{"compound": "antipolar o-HfO2 (010) film (Pbca, freestanding, 6 cation layers thick)", "system": "Miller indices referred to a 10.0 × 5.2 × 5.0 Å cell, clean surface", "method": "r²SCAN+rVV10", "remark": "not checked against measurements; the k-mesh can miss a band edge", "electron affinity from the bulk CBM, averaged over both surfaces [eV]": 4.37}
{"compound": "m-ZrO2 (010) slab in vacuum (P21/c, 6 cation layers)", "system": "double-sided H2O adsorption, 1 per side per 27 Å² cell", "method": "HSE06 on r²SCAN+rVV10 geometries", "remark": "not checked against measurements; sensitive to the arrangement of H; the k-mesh can miss a band edge", "χ (from bulk CBM, face with higher E_vac) [eV]": 2.61, "χ (bulk CBM, lower-E_vac side) [eV]": 2.34}
{"compound": "free-standing Hf0.5Zr0.5O2 slab (parent phase: polar orthorhombic Pca21, orientation: (111), cation layers: 5)", "system": "polar axis c, Hf and Zr in alternate planes, at -3% biaxial strain, with 1 × (OH⁻ added on the positive face and H⁺ added on the negative face) per 43 Å² cell", "method": "r²SCAN+rVV10", "remark": "not checked against measurements; sensitive to the arrangement of H; the k-mesh can miss a band edge", "electron affinity (EA) based on the bulk conduction band edge, on the face with positive polarisation charge [eV]": 2.13, "electron affinity of the P− face measured from the bulk E_C [eV]": 2.06}